DFT results

* PtSeS in R3m: r2SCAN+D4 incompressibility 44 GPa
* Li4ZnGa2 in R3m, #160: r2SCAN incompressibility 44 GPa
* Ga2Al3SeI9 in R-3: r2SCAN incompressibility 7 GPa
* DyThNi4 in Pmmm, #47: r2SCAN incompressibility 118 GPa
* Sc4N3 in C2/m, #12: r2SCAN incompressibility 155 GPa
* CoMn3N4 in Pm-3m: r2SCAN incompressibility 234 GPa
* ThTc3C in Pm-3m, #221: r2SCAN+rVV10 incompressibility 223 GPa
* MnS in P63/mmc, #194: r2SCAN+U incompressibility 80 GPa; vs experiment: MnS (alabandite, Fm-3m): bulk modulus 72 GPa (powder, isothermal, static compression)
* Nb2SiTe4 in P-1: r2SCAN+rVV10 incompressibility 41 GPa
* CsRbK2Pd2P4 in Amm2: r2SCAN+rVV10 incompressibility 29 GPa
* Ca3Ta2Nb4O12 in Pmc21, #26: r2SCAN incompressibility 168 GPa
* ZnIn2SnAs4 in I-4, #82: r2SCAN+rVV10 incompressibility 62 GPa
* ZrZn3 in Pm-3m, #221: PBEsol incompressibility 109 GPa
* NiSnO3 in R3c, #161: r2SCAN+U incompressibility 195 GPa
* ScAlCO in R-3m, #166: r2SCAN+rVV10 incompressibility 188 GPa
* CuBO2 in I-42d, #122: r2SCAN incompressibility 226 GPa